Computed values

Mg2Zr2CoPdIn2 (P-4m2); DFT (r2SCAN); power reflection coefficient at 589 nm: 51.51 %; 589 nm refractive index: 3.109; extinction coefficient k at 589 nm: 2.960; 193 nm refractive index: 1.525; extinction coefficient k at 193 nm: 2.275